crystal  symmetry  method  formation energy from the elements [eV/atom]
LaGd7Ni8O16  P-1  DFT-HSE06  -2.47